Within HSE06, a defect pair of C-site S and Si-site vanadium in 4H-carborundum (4H polytype, charge +1, spin 1, on the quasi-cubic site of C and the quasi-cubic site of Si, about C3v symmetry, nucleus: Si with 3 C at 1.84 to 1.85 Å and 1 S at 2.18 Å, 3.73 Å from the atom with the most spin, mean of 3 alike) (remark: the isotropic part lacks core polarization) is found to have an isotropic ²⁹Si hyperfine parameter A_iso of -5.13 MHz and an anisotropic ²⁹Si hyperfine constant b (A∥ = a + 2b) of -0.80 MHz.